At the rev-vdW-DF2 level, the band of the Si-H stretch of SiH bonded to three Si (3 modes per cell) at the reacting site before the step Si-H* + Hf(NEtMe)4 → Si-Hf(NEtMe)3* + HNEtMe on H–Si(100)(2×1) with one Si–H bond per dimer atom (1.2 nm² cell) shows a harmonic vibrational frequency (intensity-weighted average) of 2081 1/cm.